Calculated properties

amorphous SiO2 network, reaction Si-O + NH3 → Si-NH2 + H-O of one molecule with one Si-O bond, at one 1.63 Å bond picked for a low transition state, with the attacked Si bonded to 4 O, and the leaving O to 2 Si at an angle of 143° to the bond | PBE0-D3(BJ) on r²SCAN+rVV10 geometries (remark: a learned potential made the glass) | theoretical supercell bandgap at the Γ point prior to insertion of the molecule: 8.24 eV | theoretical Γ-point band gap of the supercell in the pre-reaction complex: 7.61 eV | theoretical zone-centre energy gap of the cell at the reaction's saddle point: 7.06 eV | theoretical Γ-point band gap of the product supercell: 7.34 eV
OSG (SiCOH) with two methyl groups per three Si atoms (modeled as Si27C18O45H54), reaction Si-O + H2 → Si-H + H-O of one molecule with one Si-O bond, at one 1.61 Å bond picked as typical, with the attacked Si bonded to 4 O, and the leaving O to 2 Si at an angle of 145° to the bond | r²SCAN on r²SCAN+rVV10 geometries (remark: the same calculation in r2SCAN+rVV10 missed its lab check on reaction energies; the glass is a bond-switching model) | reaction energy relative to the gas-phase molecule and the pristine glass (negative = exothermic): 1.39 eV
originally adsorbate-free amorphous InGaZnO4 following an uptake of 6.0 HCl per nm², 1.16 nm² cell | RPBE//r²SCAN+rVV10 (remark: a rebuilt layer, which a real surface needn't reach; one patch of a glass that a learned potential made) | E_vac(modified) − E_vac(unmodified), each relative to the potential deep in the slab: 0.37 eV
amorphous TiO2 with 4.1 OH per nm², reaction O-H* + TiCl4 → O-TiCl3* + HCl at a full inhibitor layer of bis(dimethylamino)dimethylsilane (bound by SiMe2(NMe2)2 + H* → SiC4H12N* + C2H7N; 2.0 per nm²), less one molecule per cell,, 1.46 nm² cell, gas at 10 Pa | transition-state theory on rev-vdW-DF2//r²SCAN+rVV10 (remark: not checked against measurements; one patch of a glass that a learned potential made; with estimated vibrations) | Arrhenius activation energy of the reaction from the adsorbed state at 250 °C: 0.53 eV | log10(k/s⁻¹) from the adsorbed state at 250 °C: 8.0 | log10 of the backward rate constant (s⁻¹) at 250 °C: 7.8 | Arrhenius activation energy for desorption of the gaseous product at 250 °C: 0.35 eV | common logarithm of k_des in s⁻¹ for the volatile product at 250 °C: 11.9 | log10 of the reaction probability per surface collision at 250 °C: -1.1
gas-phase ion-pair formation e⁻ + Ti(OMe)3(SMe) → Ti(OMe)2(SMe)⁺ + OCH3⁻ + e⁻ | B2GP-PLYP-D3(BJ)//ωB97X-D3(BJ) (remark: not checked against measurements) | thermochemical threshold E_th(0 K): 9.23 eV
gas-phase dissociative electron attachment e⁻ + iPr-amd → (CH3)2CHNC(CH3)NC(CH3)2⁻ + H, parent molecule: the neutral radical of the N,N'-diisopropylacetamidinato ligand | ωB97M-V//ωB97X-D3(BJ) (remark: not checked against measurements) | thermochemical threshold E_th(0 K): 1.65 eV
theta-Al2O3 (C2/m), interstitial H, charge 0, spin 1/2, about Cs symmetry, nucleus: Al with 6 O at 1.85 to 2.01 Å, 4.01 Å from the atom with the most spin, mean of 2 alike | PBEsol on HSE06 geometries (remark: this charge is never the stable one; the isotropic part lacks core polarization) | ²⁷Al isotropic hyperfine coupling constant: 22.1 MHz | axial part b of the aluminum-27 hyperfine interaction (A∥ = A_iso + 2b): 1.41 MHz
gaseous Co(SiH3)(CO)4⁺, cation of: tetracarbonyl(silyl)cobalt | ωB97M-V//ωB97X-D3(BJ) | ground state multiplicity M: 2
zincblende gallium antimonide, W_i center, in the growth that favours it most, with chemical potentials relative to the elements of 0 eV for W | r²SCAN+rVV10 with HSE06 band edges (remark: an unsure finite-size correction; a lower state may be missing; the defect may not keep this charge in a larger cell; not checked against measurements) | formation energy E_f of the defect with charge +3 for a Fermi level at the top of the valence band: 4.55 eV
Al2 Ni1 Y1 (Cmcm, orthorhombic), r2SCAN structure, axes a < c < b | HSE06 + Boltzmann transport with a constant mean free path (remark: the same calculation in r2SCAN missed its lab check; so anisotropic that a polycrystal's value can lie far from the mean) | Hall carrier density at 295 K from the absolute value of the average Hall coefficient: 2.59 ×10²² cm⁻³ | carrier Hall mobility normalised to a mean free path of 1 nm at 295 K: 1.37 cm2/V·s
(Ga, Gd)-codoped w-AlN with Ga on 8.33% and Gd on 8.33% of cation sites, stress-free, one quasi-random Al40Ga4Gd4N48 cell | r²SCAN+rVV10 | ECN(Al): 4.0 | average first-shell bond length of Al: 1.900 Å | ECN(Ga): 4.0 | average first-shell bond length of Ga: 1.963 Å | ECN(Gd): 4.0 | average first-shell bond length of Gd: 2.207 Å
Cd substituting for Sn in free-standing monolayer 1T-SnS2 | r²SCAN+rVV10+SOC (remark: such values missed their lab check) | (0/1+) thermodynamic transition level above the valence band edge: 0.45 eV | (0/1+) thermodynamic transition level below the conduction band edge: 1.51 eV | vacuum-aligned ε(+1/0): -6.66 eV | (2-/0) thermodynamic transition level above the valence band edge: 1.38 eV | (2-/0) thermodynamic transition level below the conduction band edge: 0.58 eV | vacuum-aligned ε(0/-2): -5.73 eV
the gas-phase dissociation CH3Cl → CH3 + Cl | B2GP-PLYP-D3(BJ)//ωB97X-D3(BJ) (remark: not checked against measurements) | bond dissociation energy at 0 K: 3.43 eV
monoclinic hafnium oxide (P2_1/c, monoclinic), P_O center, on the O site with 4 Hf neighbours at a mean 2.20 Å, net spin 0 μB at charge +3 and 1 μB at charge +2, in a metastable form at charge +2 | HISS (remark: it has rearranged away from the named sites; one charge is never the lowest (negative U)) | total mass-weighted distortion ΔQ (+3/+2): 3.46 amu^½ Å | peak atomic displacement for the +3/+2 charge-state pair: 0.24 Å
the gas-phase ligand exchange BBr3 + AlH3 → BHBr2 + AlH2Br | ωB97M-V//ωB97X-D3(BJ) (remark: not checked against measurements) | TS enthalpy at 298 K relative to separated reactants (singlet pathway, step 2 of 2): -111.1 kJ/mol
isolated N⁰–Na⁰ atom pair, lowest electronic state found, relative to the separate atoms | scalar-relativistic ωB97M-V (remark: not checked against measurements) | interaction energy at a separation of 1.3 Å: 6.422 eV | interaction energy at a separation of 1.4 Å: 4.426 eV | interaction energy at a separation of 1.5 Å: 2.444 eV | interaction energy at a separation of 1.6 Å: 1.090 eV | interaction energy at a separation of 1.8 Å: -0.294 eV | interaction energy at a separation of 2 Å: -0.970 eV
cyclohexa-1,3-diene on the Ru(10-15) surface, 1.69 nm² cell, chd: 1,3-cyclohexadiene | rev-vdW-DF2 | WF at 0.6 per nm²: 4.46 eV | mean Bader partial charge summed over each adsorbate, at 0.6 adsorbates per square nanometer: -0.25 e | WF at 1.2 per nm²: 4.21 eV | mean Bader partial charge summed over each adsorbate, at 1.2 adsorbates per square nanometer: -0.29 e | WF at 1.8 per nm²: 3.94 eV | mean Bader partial charge summed over each adsorbate, at 1.8 adsorbates per square nanometer: -0.33 e
the reaction N2H4* + Cl* → NH2NH* + HCl* on Ir(111) | optB88-vdW//rev-vdW-DF2 (remark: the same calculation in rev-vdW-DF2 missed its lab check; a lower minimum lies just before the saddle) | activation energy relative to the separately adsorbed reactants: 1.07 eV
amorphous Si2N2O network, reaction Si-N + HF → Si-F + H-N of one molecule with one Si-N bond, at the bond with the lowest transition state found | r²SCAN+rVV10 (remark: barely checked against measurements; a learned potential made the glass; probably about 0.2 eV too low, to judge by coupled cluster on molecules; the molecule may have easier ways to react; the attacked bond doesn't fully break) | E_a (from the molecule's lowest state next to the bond): 0.39 eV
bimolecular gas-phase exchange BCl3 + Al(CH3)3 → BCl2CH3 + Al(CH3)2Cl | transition-state theory with Eckart tunneling on PBE0-D3(BJ)//ωB97X-D3(BJ) (remark: not checked against measurements; overstated, as the saddle lies below the reactants) | log10(k_∞/cm³ molecule⁻¹ s⁻¹) at 100 °C: -14.7 | log10(k_∞/cm³ molecule⁻¹ s⁻¹) at 200 °C: -14.6 | log10(k_∞/cm³ molecule⁻¹ s⁻¹) at 300 °C: -14.5 | log10(k_∞/cm³ molecule⁻¹ s⁻¹) at 400 °C: -14.4
perovskite BaTiO3 with 3 Ti replaced by Hf in a supercell of 8 formula units, one quasi-random cell, stress-free, space group Cm, pseudocubic axes a ≤ b ≤ c | r²SCAN+rVV10 (remark: not checked against measurements; the cell is polar, so this may be a frozen ferroelectric's response; includes local shifts around the defects) | formal-charge ionic polarization: 15.9 μC cm⁻²
pristine (10-10) face of AlN, ordered monolayer of the thiol C18H38S (R-SH → RS* + H*, R = octadecyl, H* on a surface anion) | optB88-vdW on rev-vdW-DF2 geometries (remark: this kind of calculation missed its lab check) | optimal packing density among 2.59, 3.24 and 4.32 (lowest energy per molecule): 2.59 molecules/nm²
pristine (100) surface of TiN, reaction SiMe2(nBu)(NMe2) → C8H20NSi* + H* (by C-H scission, with the H going to the surface's N; SiMe2(nBu)(NMe2) = butyl(dimethylamino)dimethylsilane), 1.16 nm² cell | optB88-vdW//r²SCAN+rVV10 (remark: not checked against measurements) | energy change of reaction from isolated reactants to adsorbed products: -0.60 eV
gaseous SeO2, name: selenium dioxide | CCSD(T)//ωB97X-D3(BJ) | first vertical ionization energy: 11.96 eV | EA_adiab: 1.79 eV